Computed values

| formula | symmetry | case | functional | remark | result |
|---|---|---|---|---|---|
| zinc-blende AlP | - | P-site Sn (Sn$_{\mathrm{P}}$), q = -1, defect density 1×10²⁰ cm⁻³, without phonon-carrier scattering | PBEsol (partly with r2SCAN force constants) + T-matrix and Boltzmann transport | the same calculation in r2SCAN missed its lab check on dopants that give free carriers | mean phonon-defect scattering rate from the mass change alone (1 THz) 0.55 ns⁻¹; mean phonon-defect scattering rate from the mass change alone (1.5 THz) 4.4 ns⁻¹; mean phonon-defect scattering rate from the mass change alone (2 THz) 32 ns⁻¹; mean phonon-defect scattering rate from the mass change alone (3 THz) 120 ns⁻¹; mean phonon-defect scattering rate from the mass change alone (4 THz) 47 ns⁻¹; mean phonon-defect scattering rate from the mass change alone (6 THz) 38 ns⁻¹ |
| 3C-SiC | F$\bar{4}$3m | C-site Pb (Pb$_{\mathrm{C}}$), neutral defects at 1e20 cm⁻³ | r2SCAN + T-matrix and Boltzmann transport | this method missed its lab check | mean phonon-defect scattering rate from the mass change alone (2 THz) 5.5 ns⁻¹; mean phonon-defect scattering rate from the mass change alone (3 THz) 87 ns⁻¹; mean phonon-defect scattering rate from the mass change alone (4 THz) 940 ns⁻¹; mean phonon-defect scattering rate from the mass change alone (6 THz) 120 ns⁻¹; mean phonon-defect scattering rate from the mass change alone (8 THz) 64 ns⁻¹; mean phonon-defect scattering rate from the mass change alone (12 THz) 79 ns⁻¹ |
| MgO | Fm$\bar{3}$m | Mg-site Ge (Ge$_{\mathrm{Mg}}$), q = +2, defect density 1×10²⁰ cm⁻³, without phonon-carrier scattering | HSE06 (partly with r2SCAN force constants) + T-matrix and Boltzmann transport | the same calculation in r2SCAN missed its lab check on dopants that give free carriers | mean phonon-defect scattering rate from the mass change alone (2 THz) 0.46 ns⁻¹; mean phonon-defect scattering rate from the mass change alone (3 THz) 3.6 ns⁻¹; mean phonon-defect scattering rate from the mass change alone (4 THz) 24 ns⁻¹; mean phonon-defect scattering rate from the mass change alone (6 THz) 160 ns⁻¹; mean phonon-defect scattering rate from the mass change alone (8 THz) 34 ns⁻¹; mean phonon-defect scattering rate from the mass change alone (12 THz) 19 ns⁻¹ |
| cubic GaP | - | P-site Sn (Sn$_{\mathrm{P}}$), q = -1, defect density 1×10²⁰ cm⁻³, without phonon-carrier scattering | r2SCAN + T-matrix and Boltzmann transport | this method missed its lab check on dopants that give free carriers | mean phonon-defect scattering rate from the mass change alone (0.5 THz) 0.015 ns⁻¹; mean phonon-defect scattering rate from the mass change alone (1 THz) 0.29 ns⁻¹; mean phonon-defect scattering rate from the mass change alone (1.5 THz) 2.3 ns⁻¹; mean phonon-defect scattering rate from the mass change alone (2 THz) 16 ns⁻¹; mean phonon-defect scattering rate from the mass change alone (3 THz) 34 ns⁻¹ |
| ZnInGaO$_{4}$ | R3m | In-site Hf (Hf$_{\mathrm{In}}$), ordered structure, +1 charge state, defect concentration 1×10²⁰ cm⁻³, electron-phonon scattering neglected | HSE06 (partly with r2SCAN force constants) + T-matrix and Boltzmann transport | the same calculation in r2SCAN missed its lab check on dopants that give free carriers; the real, disordered material conducts heat much less well | mean phonon-defect scattering rate from the mass change alone (0.5 THz) 0.0045 ns⁻¹; mean phonon-defect scattering rate from the mass change alone (1 THz) 0.079 ns⁻¹; mean phonon-defect scattering rate from the mass change alone (1.5 THz) 0.54 ns⁻¹; mean phonon-defect scattering rate from the mass change alone (2 THz) 3.3 ns⁻¹; mean phonon-defect scattering rate from the mass change alone (3 THz) 14 ns⁻¹; mean phonon-defect scattering rate from the mass change alone (4 THz) 26 ns⁻¹ |
| zinc-blende InAs | - | In-site Sn (Sn$_{\mathrm{In}}$), q = +1, defect density 1×10²⁰ cm⁻³, without phonon-carrier scattering | HSE06 (partly with r2SCAN force constants) + T-matrix and Boltzmann transport | the same calculation in r2SCAN missed its lab check on dopants that give free carriers | mean phonon-defect scattering rate from the mass change alone (0.5 THz) 6.7e-05 ns⁻¹; mean phonon-defect scattering rate from the mass change alone (1 THz) 0.0019 ns⁻¹; mean phonon-defect scattering rate from the mass change alone (1.5 THz) 0.037 ns⁻¹; mean phonon-defect scattering rate from the mass change alone (2 THz) 0.067 ns⁻¹ |
| zinc-blende GeSi | F-43m | Bi on Si's site, ordered model, charge +1, no free-carrier scattering, 1e20 defects/cm³ | PBEsol (partly with r2SCAN force constants) + T-matrix and Boltzmann transport | the same calculation in r2SCAN missed its lab check on dopants that give free carriers; from a small supercell, whose images affect the defect strongly; the real, disordered material conducts heat much less well | mean phonon-defect scattering rate from the mass change alone (0.5 THz) 0.082 ns⁻¹; mean phonon-defect scattering rate from the mass change alone (1 THz) 2.1 ns⁻¹; mean phonon-defect scattering rate from the mass change alone (1.5 THz) 35 ns⁻¹; mean phonon-defect scattering rate from the mass change alone (2 THz) 190 ns⁻¹; mean phonon-defect scattering rate from the mass change alone (3 THz) 33 ns⁻¹; mean phonon-defect scattering rate from the mass change alone (4 THz) 36 ns⁻¹ |
| β-Ga$_{2}$O$_{3}$ | C2/m | Ga-site Y (Y$_{\mathrm{Ga}}$), octahedral Ga site, neutral charge state, defect concentration 1 × 10²⁰ cm⁻³ | PBEsol (partly with r2SCAN force constants) + T-matrix and Boltzmann transport | the same calculation in r2SCAN missed its lab check | mean phonon-defect scattering rate from the mass change alone (1.5 THz) 0.041 ns⁻¹; mean phonon-defect scattering rate from the mass change alone (2 THz) 0.18 ns⁻¹; mean phonon-defect scattering rate from the mass change alone (3 THz) 1.2 ns⁻¹; mean phonon-defect scattering rate from the mass change alone (4 THz) 5.5 ns⁻¹; mean phonon-defect scattering rate from the mass change alone (6 THz) 3.2 ns⁻¹ |
| diamond (C) | - | Pd substitutional (Pd$_{\mathrm{C}}$), defect charge +1, spin moment 1 μ$_{B}$, 1×10²⁰ defects per cm³, phonon-electron scattering not included | PBEsol (partly with r2SCAN force constants) + T-matrix and Boltzmann transport | the same calculation in r2SCAN missed its lab check on dopants that give free carriers; leaves out scattering by the defect's spin or reorientation; rough, as its spin state depends on the k-points | mean phonon-defect scattering rate from the mass change alone (4 THz) 4.8 ns⁻¹; mean phonon-defect scattering rate from the mass change alone (6 THz) 74 ns⁻¹; mean phonon-defect scattering rate from the mass change alone (8 THz) 850 ns⁻¹; mean phonon-defect scattering rate from the mass change alone (12 THz) 110 ns⁻¹; mean phonon-defect scattering rate from the mass change alone (16 THz) 61 ns⁻¹; mean phonon-defect scattering rate from the mass change alone (24 THz) 80 ns⁻¹ |
| zinc-blende InP | - | P-site Bi (Bi$_{\mathrm{P}}$), neutral defects at 1e20 cm⁻³ | PBEsol (partly with r2SCAN force constants) + T-matrix and Boltzmann transport | the same calculation in r2SCAN missed its lab check | mean phonon-defect scattering rate from the mass change alone (0.5 THz) 0.16 ns⁻¹; mean phonon-defect scattering rate from the mass change alone (1 THz) 7.0 ns⁻¹; mean phonon-defect scattering rate from the mass change alone (1.5 THz) 68 ns⁻¹; mean phonon-defect scattering rate from the mass change alone (2 THz) 17 ns⁻¹; mean phonon-defect scattering rate from the mass change alone (3 THz) 5.6 ns⁻¹ |
| sapphire (Al$_{2}$O$_{3}$) | - | O-site C (C$_{\mathrm{O}}$), q = -2, defect density 1×10²⁰ cm⁻³, without phonon-carrier scattering | r2SCAN + T-matrix and Boltzmann transport | this method missed its lab check on dopants that give free carriers; the change in the bonds probably reaches beyond the atoms calculated | mean phonon-defect scattering rate from the mass change alone (2 THz) 0.0015 ns⁻¹; mean phonon-defect scattering rate from the mass change alone (3 THz) 0.0073 ns⁻¹; mean phonon-defect scattering rate from the mass change alone (4 THz) 0.023 ns⁻¹; mean phonon-defect scattering rate from the mass change alone (6 THz) 0.11 ns⁻¹; mean phonon-defect scattering rate from the mass change alone (8 THz) 0.27 ns⁻¹; mean phonon-defect scattering rate from the mass change alone (12 THz) 5.4 ns⁻¹ |
| diamond-cubic Ge | Fd$\bar{3}$m | Y substitutional (Y$_{\mathrm{Ge}}$), charge state -1, off-center Y, free-carrier scattering neglected, defect concentration 1×10²⁰ cm⁻³ | r2SCAN + T-matrix and Boltzmann transport | this method missed its lab check on dopants that give free carriers; rough, as an atom is too loosely held to be harmonic | mean phonon-defect scattering rate from the mass change alone (0.5 THz) 0.00056 ns⁻¹; mean phonon-defect scattering rate from the mass change alone (1 THz) 0.010 ns⁻¹; mean phonon-defect scattering rate from the mass change alone (1.5 THz) 0.079 ns⁻¹; mean phonon-defect scattering rate from the mass change alone (2 THz) 0.73 ns⁻¹; mean phonon-defect scattering rate from the mass change alone (3 THz) 1.4 ns⁻¹; mean phonon-defect scattering rate from the mass change alone (4 THz) 0.55 ns⁻¹ |
| tetragonal rutile SnO$_{2}$ | - | Sn-site In (In$_{\mathrm{Sn}}$), q = -1, defect density 1×10²⁰ cm⁻³, without phonon-carrier scattering | PBEsol (partly with r2SCAN force constants) + T-matrix and Boltzmann transport | the same calculation in r2SCAN missed its lab check on dopants that give free carriers | mean phonon-defect scattering rate from the mass change alone (1.5 THz) 0.0011 ns⁻¹; mean phonon-defect scattering rate from the mass change alone (2 THz) 0.0046 ns⁻¹; mean phonon-defect scattering rate from the mass change alone (3 THz) 0.062 ns⁻¹; mean phonon-defect scattering rate from the mass change alone (4 THz) 0.12 ns⁻¹; mean phonon-defect scattering rate from the mass change alone (6 THz) 0.088 ns⁻¹; mean phonon-defect scattering rate from the mass change alone (8 THz) 0.15 ns⁻¹ |
| diamond cubic Si | - | Te substitutional (Te$_{\mathrm{Si}}$), defect charge +1, spin moment 1 μ$_{B}$, 1×10²⁰ defects per cm³, phonon-electron scattering not included | PBEsol (partly with r2SCAN force constants) + T-matrix and Boltzmann transport | the same calculation in r2SCAN missed its lab check on dopants that give free carriers; leaves out scattering by the defect's spin or reorientation; from a small supercell, whose images affect the defect strongly; sensitive to a small gap between the defect's levels | mean phonon-defect scattering rate from the mass change alone (1 THz) 0.51 ns⁻¹; mean phonon-defect scattering rate from the mass change alone (1.5 THz) 4.0 ns⁻¹; mean phonon-defect scattering rate from the mass change alone (2 THz) 30 ns⁻¹; mean phonon-defect scattering rate from the mass change alone (3 THz) 140 ns⁻¹; mean phonon-defect scattering rate from the mass change alone (4 THz) 53 ns⁻¹; mean phonon-defect scattering rate from the mass change alone (6 THz) 52 ns⁻¹ |
| c-BN | - | N-site F (F$_{\mathrm{N}}$), q = +2, defect density 1×10²⁰ cm⁻³, without phonon-carrier scattering | HSE06 (partly with r2SCAN force constants) + T-matrix and Boltzmann transport | the same calculation in r2SCAN missed its lab check on dopants that give free carriers | mean phonon-defect scattering rate from the mass change alone (3 THz) 0.0034 ns⁻¹; mean phonon-defect scattering rate from the mass change alone (4 THz) 0.011 ns⁻¹; mean phonon-defect scattering rate from the mass change alone (6 THz) 0.062 ns⁻¹; mean phonon-defect scattering rate from the mass change alone (8 THz) 0.22 ns⁻¹; mean phonon-defect scattering rate from the mass change alone (12 THz) 1.7 ns⁻¹; mean phonon-defect scattering rate from the mass change alone (16 THz) 8.7 ns⁻¹ |
| zinc-blende BP | F$\bar{4}$3m | B-site Ta (Ta$_{\mathrm{B}}$), charge state 0, 2 unpaired spins, defect concentration 1e20 cm⁻³ | PBEsol (partly with r2SCAN force constants) + T-matrix and Boltzmann transport | the same calculation in r2SCAN missed its lab check; leaves out scattering by the defect's spin or reorientation; from a small supercell, whose images affect the defect strongly | mean phonon-defect scattering rate from the mass change alone (1.5 THz) 1.6 ns⁻¹; mean phonon-defect scattering rate from the mass change alone (2 THz) 7.5 ns⁻¹; mean phonon-defect scattering rate from the mass change alone (3 THz) 200 ns⁻¹; mean phonon-defect scattering rate from the mass change alone (4 THz) 500 ns⁻¹; mean phonon-defect scattering rate from the mass change alone (6 THz) 67 ns⁻¹; mean phonon-defect scattering rate from the mass change alone (8 THz) 66 ns⁻¹ |
| tetragonal GeO$_{2}$ | - | Ge-site Sb (Sb$_{\mathrm{Ge}}$), q = +1, defect density 1×10²⁰ cm⁻³, without phonon-carrier scattering | HSE06 (partly with r2SCAN force constants) + T-matrix and Boltzmann transport | the same calculation in r2SCAN missed its lab check on dopants that give free carriers | mean phonon-defect scattering rate from the mass change alone (1.5 THz) 0.080 ns⁻¹; mean phonon-defect scattering rate from the mass change alone (2 THz) 0.28 ns⁻¹; mean phonon-defect scattering rate from the mass change alone (3 THz) 2.3 ns⁻¹; mean phonon-defect scattering rate from the mass change alone (4 THz) 19 ns⁻¹; mean phonon-defect scattering rate from the mass change alone (6 THz) 28 ns⁻¹; mean phonon-defect scattering rate from the mass change alone (8 THz) 16 ns⁻¹ |
| zinc-blende AlAs | F-43m | B on As's site, charge -2, no free-carrier scattering, 1e20 defects/cm³ | PBEsol (partly with r2SCAN force constants) + T-matrix and Boltzmann transport | the same calculation in r2SCAN missed its lab check on dopants that give free carriers | mean phonon-defect scattering rate from the mass change alone (0.5 THz) 0.014 ns⁻¹; mean phonon-defect scattering rate from the mass change alone (1 THz) 0.23 ns⁻¹; mean phonon-defect scattering rate from the mass change alone (1.5 THz) 1.2 ns⁻¹; mean phonon-defect scattering rate from the mass change alone (2 THz) 4.7 ns⁻¹; mean phonon-defect scattering rate from the mass change alone (3 THz) 38 ns⁻¹; mean phonon-defect scattering rate from the mass change alone (4 THz) 85 ns⁻¹ |
| AlSb | F$\bar{4}$3m | Al-site Mg (Mg$_{\mathrm{Al}}$), q = -1, defect density 1×10²⁰ cm⁻³, without phonon-carrier scattering | r2SCAN + T-matrix and Boltzmann transport | this method missed its lab check on dopants that give free carriers | mean phonon-defect scattering rate from the mass change alone (0.5 THz) 3.3e-05 ns⁻¹; mean phonon-defect scattering rate from the mass change alone (1 THz) 0.00065 ns⁻¹; mean phonon-defect scattering rate from the mass change alone (1.5 THz) 0.0066 ns⁻¹; mean phonon-defect scattering rate from the mass change alone (2 THz) 0.036 ns⁻¹; mean phonon-defect scattering rate from the mass change alone (3 THz) 0.044 ns⁻¹ |
| zinc-blende GaAs | F-43m | Au on Ga's site, charge -2, no free-carrier scattering, 1e20 defects/cm³ | PBEsol (partly with r2SCAN force constants) + T-matrix and Boltzmann transport | the same calculation in r2SCAN missed its lab check on dopants that give free carriers; from a small supercell, whose images affect the defect strongly | mean phonon-defect scattering rate from the mass change alone (0.5 THz) 0.051 ns⁻¹; mean phonon-defect scattering rate from the mass change alone (1 THz) 1.6 ns⁻¹; mean phonon-defect scattering rate from the mass change alone (1.5 THz) 54 ns⁻¹; mean phonon-defect scattering rate from the mass change alone (2 THz) 39 ns⁻¹; mean phonon-defect scattering rate from the mass change alone (3 THz) 23 ns⁻¹; mean phonon-defect scattering rate from the mass change alone (4 THz) 14 ns⁻¹ |
| wurtzite AlN | - | Al-site Pb (Pb$_{\mathrm{Al}}$), q = +1, defect density 1×10²⁰ cm⁻³, without phonon-carrier scattering | PBEsol (partly with r2SCAN force constants) + T-matrix and Boltzmann transport | the same calculation in r2SCAN missed its lab check on dopants that give free carriers; from a small supercell, whose images affect the defect strongly | mean phonon-defect scattering rate from the mass change alone (2 THz) 14 ns⁻¹; mean phonon-defect scattering rate from the mass change alone (3 THz) 370 ns⁻¹; mean phonon-defect scattering rate from the mass change alone (4 THz) 330 ns⁻¹; mean phonon-defect scattering rate from the mass change alone (6 THz) 68 ns⁻¹; mean phonon-defect scattering rate from the mass change alone (8 THz) 65 ns⁻¹; mean phonon-defect scattering rate from the mass change alone (12 THz) 74 ns⁻¹ |
| zinc-blende GaSb | F-43m | B on Ga's site, neutral, 1e20 defects/cm³ | PBEsol (partly with r2SCAN force constants) + T-matrix and Boltzmann transport | the same calculation in r2SCAN missed its lab check; the host's gap nearly or wholly closes in this functional | mean phonon-defect scattering rate from the mass change alone (0.5 THz) 0.016 ns⁻¹; mean phonon-defect scattering rate from the mass change alone (1 THz) 0.35 ns⁻¹; mean phonon-defect scattering rate from the mass change alone (1.5 THz) 5.0 ns⁻¹; mean phonon-defect scattering rate from the mass change alone (2 THz) 16 ns⁻¹; mean phonon-defect scattering rate from the mass change alone (3 THz) 2.6 ns⁻¹ |